crystal	method	length of the newly formed Pt–H bond in the first product [angstrom]	Pt–H Mayer bond order in the first product (new bond)	first product's Hirshfeld charge on platinum [e]	Ge–C internuclear separation for the new bond in the second-listed product [angstrom]	Ge-C Mayer BO (bond formed, product 2)	Hirshfeld charge of the germanium atom in the second product [e]
gas-phase ligand exchange Pt(MeCp)(CH3)3 + GeH4 → PtH(MeCp)(CH3)2 + GeH3CH3	ωB97X-D3(BJ)	1.54	0.87	0.41	1.95	1.06	0.28